crystal & symmetry & system & theory & remark & result \\
\hline
one H substituting for O in amorphous In-Ga-Zn oxide (In:Ga:Zn = 2:1:2) & - & mean over sites, Fermi level at the conduction band minimum, against ½O2 and ½H2 & HSE06 (relaxed in HSE06) & a learned potential made the glass; not checked against measurements & energy required to form the defect in charge state +1 2.95 eV \\
Si & - & C$_{i}$, charge +1, 1 unpaired electron, no free-carrier scattering, 1e20 defects/cm³, 300 K, relaxation-time approximation & HSE06 (partly with r²SCAN force constants) + T-matrix and Boltzmann transport & the same calculation in r2SCAN missed its lab check on dopants that give free carriers; leaves out scattering by the defect's spin or reorientation; from a small supercell, whose images affect the defect strongly & phonon frequency at 50% cumulative lattice thermal conductivity 1.5 THz; phonon MFP at 50% thermal conductivity accumulation 1300 nm \\
H-passivated GaN(0001), except at the reaction site & - & reaction NH3(g) + CH3* → NH2* + CH4(g) (exchange with a surface group; the molecule's H atom bonds to the surface group's C atom, and the rest of the molecule stays on the surface) at a surface Sc atom next to Ga, H on three top atoms in four, a neighbouring Ga bears H, 1.05 nm² cell & transition-state theory on HSE06-D3(BJ)//r²SCAN+rVV10 & not checked against measurements & log10(k/s⁻¹) from the adsorbed state at 700 °C 10.4; log10(k/s⁻¹) from the adsorbed state at 900 °C 10.8; log10(k/s⁻¹) from the adsorbed state at 1100 °C 11.0 \\
bare (0001) surface of α-Al$_2$O$_3$ & - & C atom (in C5HF6O2; bonded to H and 2 C) of reacted hexafluoroacetylacetone (enol) (split into C5HF6O2 (on Al) and H (on O)), coverage 0.73 per nm² & HSE06 ΔSCF on r²SCAN+rVV10 geometries & its lab check passed, but had no case like this; other products may be lower; less sure, as electrons probably drifted into a level that the hole pulls down & E$_B$(C 1s) (adsorbate-free surface E$_{vac}$ = 0, calibrated to one experimental line) 290.92 eV \\
Ru(0001), with a full layer of H in fcc hollows & - & C atom (in C9H24NO3Si, which has no bond to the surface; bonded to 2 H, O and C; 3.9 Å above the adsorbate-free surface's top heavy atom) of reacted (3-aminopropyl)triethoxysilane (turned into C9H24NO3Si (with H from the slab, with no bond to the surface)), coverage 0.63 per nm² & r²SCAN on r²SCAN+rVV10 geometries & other products may be lower & ground-state Bader charge of C 0.48 e \\
Ga$_2$O$_3$ (bulk) & C2/m & etch reaction 1/2 Ga2O3(s) + 3 CH3OH(g) → Ga(OCH3)3(g) + 1.5 H2O(g) & rev-vdW-DF2//r²SCAN+rVV10 & only r2SCAN+rVV10 has a lab check's verdict & net reaction energy per atom removed 1.65 eV \\
Al$_5$W & P6$_3$22 & r2SCAN structure & DFT-PBEsol & - & a-axis ρ₀λ figure of merit in the constant-mean-free-path approximation 22.7 ×10⁻¹⁶ Ω m²; c-axis ρ₀λ figure of merit in the constant-mean-free-path approximation 29.8 ×10⁻¹⁶ Ω m²; resistivity × mean free path (constant MFP, based on direction-averaged conductivity) 24.7 ×10⁻¹⁶ Ω m² \\
gas-phase ion-pair formation e⁻ + CoCl2(NHMe2) → CoCl2⁻ + HNMe2⁺ + e⁻ & - & - & r²SCAN-D4//ωB97X-D3(BJ) & not checked against measurements & thermochemical threshold E$_{th}$(0 K) 6.75 eV \\
In$_2$O$_3$ (amorphous) & - & In atom (bonded to 6 O; 3.83 Å from the defect) at an O vacancy (charge +2; the missing O was bonded to 3 In; nearest metals In at 2.5 Å, In at 2.9 Å, In at 3.2 Å, In at 3.6 Å and In at 3.8 Å) & LAK on r²SCAN geometries & such values missed their lab check, which had only other elements; a learned potential made the glass; includes a lasting rearrangement of the glass & indium-115 quadrupolar coupling C_Q -52 MHz \\
interstitial Cl in amorphous In-Zn oxide (In:Zn = 5:1) & - & at a site where it rests at charge -1 as a chloride ion, with Cl bonded to In at 2.45 Å, In at 2.56 Å, Fermi level at the conduction band minimum, against ½Cl2 & DFT-r2SCAN & a learned potential made the glass; not checked against measurements; one site in one model & energy required to form the defect in charge state -1 -0.36 eV \\
gaseous AlMe2(OiPr) & - & name: isopropoxodimethylaluminium (DMAI) & ωB97M-V//ωB97X-D3(BJ) & not checked against measurements & ionization energy without geometry relaxation 9.70 eV; ionization energy (adiabatic) 8.96 eV \\
AlN & - & Y$_{Al}$–H$_{i}$, in its lowest form at each charge & DD-r²SCAN & not checked against measurements & trace of the relaxation volume tensor for q = +1, E$_F$ at the VBM 14.1 Å³; Ω$_{rel}$ for q = +1 with E$_F$ at the conduction-band minimum 21.1 Å³; strain derivative of the defect formation energy, dE_f/dε, for biaxial tension in the (001) plane, q = +1, E$_F$ at the VBM -236 meV/%; strain sensitivity of the defect formation energy under [100] uniaxial tensile stress, signed minimum over orientations (q = +1, Fermi level at VBM) -87 meV/%; maximum strain derivative of the defect formation energy over orientations, uniaxial tension along [100], charge state +1, Fermi level at the VBM -79 meV/% \\
α-quartz SiO$_2$ & P3$_2$21 & O$_{i}$, in its lowest form at each charge & DFT-r2SCAN & not checked against measurements & trace of the relaxation volume tensor for q = -2, E$_F$ at the VBM 27.7 Å³; Ω$_{rel}$ for q = -2 with E$_F$ at the conduction-band minimum -2.1 Å³; strain derivative of the defect formation energy, dE_f/dε, for biaxial tension in the (001) plane, q = -2, E$_F$ at the VBM -183 meV/%; strain sensitivity of the defect formation energy under [100] uniaxial tensile stress, signed minimum over orientations (q = -2, Fermi level at VBM) -89 meV/%; maximum strain derivative of the defect formation energy over orientations, uniaxial tension along [100], charge state -2, Fermi level at the VBM -65 meV/% \\
amorphous phase of MgSiO$_3$ & - & reaction Mg-O + H2O → Mg-OH + H-O of one molecule with one Mg-O bond, at one 1.91 Å bond picked for a low transition state, with the attacked Mg bonded to 5 O, and the leaving O to 1 Si and 2 Mg at angles of 88° and 170° to the bond & PBE0-D3(BJ) on r²SCAN+rVV10 geometries & not checked against measurements; a learned potential made the glass; other bonds change too; the search is unsure in glasses with a metal & reactant complex energy with respect to the isolated molecule and the empty glass -1.36 eV \\
the reaction TiCl3* → TiCl2* + Cl* on Si/Ti-terminated C54-TiSi2(131) (axes a < b < c) & - & - & harmonic transition-state theory on RPBE//rev-vdW-DF2 & - & lg(k$_{fwd}$/s⁻¹) at 200 °C 3.0; lg(k$_{fwd}$/s⁻¹) at 300 °C 4.7; lg(k$_{fwd}$/s⁻¹) at 400 °C 5.8; common logarithm of the rate constant of the back reaction in s⁻¹ per site, at 300 °C and unit coverages 3.2 \\
In-doped wurtzite Al$_{0.75}$Sc$_{0.25}$N with In on 4.17% of cation sites & - & stress-free, one quasi-random Al34Sc12In2N48 cell & DFT (LDA) & the same calculation in r2SCAN+rVV10 missed its lab check & thickness-mode electromechanical coupling coefficient kt² 16.9 % \\
SiHF$_2$ on the Ni/Si-terminated (111) surface of NiSi & - & - & optB88-vdW//rev-vdW-DF2 & the same calculation in rev-vdW-DF2 missed its lab check & reaction energy to form it from the gases HF, SiH$_4$ and H$_2$ -3.42 eV \\
bare Mo(110) & - & Mo(C6H6)2 adsorbed on a full inhibitor layer of bis(dimethylamino)dimethylsilane (bound by SiMe2(NMe2)2 → SiC6H17N2* + ½ H2; 2.0 per nm²), less one molecule per cell,, 1.54 nm² cell & r²SCAN+rVV10 & not checked against measurements; a structure isn't fully relaxed; its electronic state is in doubt; the inhibitors move aside, over an unknown barrier & molecular ΔE$_{ads}$ (negative for binding) -2.60 eV \\
V_O with added N near the a-Al$_2$O$_3$/a-InGaZnO$_4$ interface & - & 2.4 Å into the amorphous InGaZnO4 from interface 1 & DFT-HSE06 & one site in one model; its depth differs with its charge & M$_{tot}$ (spin) for charge state +3 2 μ_B; length of the shortest bond formed by the N atom, with O, charge state +3 1.238 angstrom; IAO-based partial atomic charge on N at total charge +3 -0.26 e; Hirshfeld spin on the main spin-bearing atom, N, q = +3 1.10 μ_B \\
initially bare rutile TiO2(110), after adsorbing 7.8 HCl per nm² & - & removal of one surface atom as H2O(g), 1.15 nm² cell & r²SCAN+rVV10 & not checked against measurements; a rebuilt layer, which a real surface needn't reach; an upper bound; sensitive to the slab's thickness & lowest removal energy found among the sites, with any ligands supplied by the surface 0.84 eV \\
the gas-phase dissociative ionization e⁻ + SnCl2(NH2)2 → SnCl2(NH2)⁺ + NH2 + 2 e⁻ & - & - & PBE0-D3(BJ)//ωB97X-D3(BJ) & not checked against measurements & thermochemical threshold E$_{th}$(0 K) 10.93 eV \\
fluorinated wurtzite ZnO(10-10), with 11.9 F per nm² & - & O atom (in CHO2; bonded to C, and to 2 Zn of the surface) of reacted HCOOH (split into CHO2 (on Zn) and H (on O)), coverage 0.75 per nm² & r²SCAN+rVV10 & the surface is metastable, as it has a lower form; other products may be lower & O–C bond length 1.29 angstrom; shortest O–Zn bond length to the surface 2.04 angstrom; maximum bond length r$_{max}$(O–Zn_surf) 2.13 angstrom; height h above the top non-H atom of the adsorbate-free slab -0.7 angstrom \\
the gas-phase dissociative electron attachment e⁻ + Al(O2CH)3 → Al(O2CH)2 + O2CH⁻ & - & - & B2GP-PLYP-D3(BJ)//ωB97X-D3(BJ) & not checked against measurements & thermochemical threshold E$_{th}$(0 K) 2.52 eV \\
C & Fd$\bar{3}$m & O$_{C}$–O$_{C}$, charge -2, atom: C with 3 C at 1.45 to 1.47 Å, 2.2 Å from the defect & HSE06 ΔSCF on r²SCAN geometries & such values missed their lab check & C 1s core-level binding energy shift from the defect-free crystal -5.75 eV \\
CF$_3$CFCF⁻ formation from gas-phase CF$_3$CF=CHF by electron attachment with loss of a neutral hydrogen atom & - & parent molecule: (Z)-1,2,3,3,3-pentafluoropropene & PBE0-D3(BJ)//ωB97X-D3(BJ) & not checked against measurements & thermochemical threshold E$_{th}$(0 K) 2.24 eV \\
otherwise clean germanium (001)-(2×1) surface & - & reaction SiH2Cl* → SiH2* + Cl* (decomposition of an adsorbed fragment; the group's Cl moves to a surface Ge atom that is three or more bonds from its site, and its Si atom bonds to a surface Ge atom that is two bonds from its site) at the two atoms of one dimer (Ge-SiH2Cl and Ge-Cl), 2.56 nm² cell & r²SCAN+rVV10 & not checked against measurements & ΔE$_{rxn}$, product at the best site found -0.02 eV \\
amorphous InGaZnO_x (In/Ga/Zn molar ratio 4/2/3) & - & Zn atom (bonded to 5 O; 2.67 Å from the defect) at interstitial H (charge -1; as a hydroxyl; nearest metals Zn at 2.3 Å, Zn at 2.5 Å, Zn at 2.7 Å, In at 2.7 Å and In at 2.8 Å) & HSE06 on r²SCAN geometries & such values missed their lab check; a learned potential made the glass; it may ionize in a larger cell; metals trap two of the electrons, and in HSE06 such forms are almost never as stable as charge +1 & nuclear quadrupole coupling constant C_Q of ⁶⁷Zn 7.3 MHz \\
zinc blende Si$_{0.5}$Ge$_{0.5}$ & - & B$_{Ge}$–Vac$_{Si}$, an ordered alloy, charge 0, spin 1/2, about Cs symmetry, nucleus: Si with 4 Ge at 2.40 to 2.41 Å, 6.08 Å from the atom with the most spin, mean of 2 alike & r²SCAN on HSE06 geometries & the isotropic part lacks core polarization & isotropic hyperfine constant a(²⁹Si) -15.0 MHz; anisotropic ²⁹Si hyperfine constant b (A∥ = a + 2b) -2.61 MHz \\
Al$_{0.67}$Sc$_{0.33}$N with 8.33% cation-site La doping in the layered-hexagonal (h-BN-type) phase, layers held planar & - & clamped to the wurtzite phase's (0001) plane at 0% biaxial strain, one quasi-random Al28Sc16La4N48 cell & DFT-r2SCAN & not checked against measurements & lattice parameter a 3.334 angstrom; c 4.724 angstrom \\
a shorted capacitor of polar (Pca21) Hf0.5Zr0.5O2 (111) between Ru(0001) electrodes & - & 10 cation planes thick, ordered alloy, hcp Ru strained to fit the film, abrupt single-domain model, polarization counted from cubic fluorite, planes counted from the interface that the polarization points away from & r²SCAN+rVV10 & not checked against measurements & average Bader charge of the cations in cation plane 7 2.67 e; average Bader charge of the cations in cation plane 8 2.67 e; average Bader charge of the cations in cation plane 9 2.67 e; average Bader charge of the cations in cation plane 10 2.52 e \\
Al substituted at the Ru position in non-crystalline Ru$_{80}$P$_{20}$ & - & mean over sites & RPBE on r²SCAN geometries & not checked against measurements; a learned potential made the glass; sites were chosen for an easy hop of the host's atom & vacancy binding energy, E$_b$, with a neighbouring Ru vacancy (positive if attractive) 0.15 eV; ΔE‡ for the hop into a neighboring Ru vacancy 0.43 eV \\
InGaZnO$_4$ (amorphous) & - & In atom (with a share of the trapped electrons; neighbours O at 2.14 and 2.33 Å; nearest metal Zn at 3.24 Å; 2.86 Å from the defect) at interstitial H (charge -1; as a hydroxyl; nearest metals Ga at 2.3 Å, In at 2.8 Å, In at 2.9 Å, In at 3.2 Å and In at 3.3 Å) & DFT-r2SCAN & a learned potential made the glass; it may ionize in a larger cell; metals trap two of the electrons, and in HSE06 such forms are almost never as stable as charge +1 & excess s-electron population in the atomic sphere over that of the same atom in the absence of the defect 0.37 \\